With transition-state theory on HSE06-D3(BJ)//r²SCAN+rVV10, we obtain for the reaction O-H* + Si(nBu)(OH)3 → O-Si(nBu)(OH)2* + H2O (Si(nBu)(OH)3 = butyltrihydroxysilane) on model SiOCH: methylated a-SiO₂, 2.8 Si-CH₃ nm⁻², 1.4 OH nm⁻² (1.45 nm² supercell, gas pressure 10 Pa) (remark: r2SCAN+rVV10 missed its lab check on sticking probabilities; one patch of a glass that a learned potential made; the slab may have a lower form) a log10(net TOF / s⁻¹) at 150 °C, without competing reactions of -7.8, a log10(net TOF / s⁻¹) at 250 °C, without competing reactions of -7.1, a log10(net TOF / s⁻¹) at 350 °C, without competing reactions of -6.6 and a log10(net TOF / s⁻¹) at 450 °C, without competing reactions of -6.2. With ωB97M-V//r²SCAN+rVV10, we obtain for the reaction HfCl4 → HfCl3* + Cl* at a full inhibitor layer of butyl(dimethylamino)dimethylsilane (bound by SiMe2(nBu)(NMe2) + H* → SiC6H15* + C2H7N; 2.5 per nm²) on amorphous HfO2 with 6.7 OH per nm² (1.19 nm² cell) (remark: not checked against measurements; in the adsorbed product the ligand only bridges to the surface; one patch of a glass that a learned potential made; other bonds change too) an energy change of reaction from isolated reactants to adsorbed products of -1.87 eV. With rev-vdW-DF2//r²SCAN+rVV10, we obtain for the reaction [C6H6N]* + HfCp2Cl2 → Cl* + [C6H6N]Hf(C5H5)2Cl* (HfCp2Cl2 = dichlorobis(cyclopentadienyl)hafnium) at a full inhibitor layer of aniline (bound by aniline → C6H6N* + ½ H2; 2.7 per nm²), less one molecule per cell, on bare W(110) (1.48 nm² cell) (remark: not checked against measurements) an energy change of reaction from isolated reactants to adsorbed products of -0.87 eV. Calculations on the reaction C4H11O3Si* + H2 → Si(nBu)(OH)3 + H* at a full inhibitor layer of butyltrihydroxysilane (bound by Si(nBu)(OH)3 → SiC4H11O3* + ½ H2; 5.1 per nm²) on bare Ru(0001) (1.57 nm² cell) with r²SCAN+rVV10 (remark: this method missed its lab check on layers' densities and losses) yield an E_TS − E_IS, with the adsorbed state as initial state (IS) of 0.66 eV and an apparent barrier (transition state vs. separated reactants) of 0.36 eV.